Simulation summary

[DFT-r2SCAN] AlC3Nb4 (P6_3/mmc, No. 194): calculated band gap = 0.00 eV [experiment: band gap = 0 eV (Ti4AlN3 type, metallic, no gap)]
[r2SCAN+rVV10] Hg8Cd7MoTe8S8 (P1): mean atomic volume = 29.5 Å^3/atom
[r2SCANh] AsB15Cu16Se32 (I-4, No. 82): calculated band gap = 1.55 eV
[the study of a defect (r2SCAN, against HSE06's band edges)] O9Pb3Ti2Zr (Pmm2, No. 25), scandium on the titanium site (Sc_Ti): mid-gap defect formation energy in the most favourable chemical-potential limit = -0.25 eV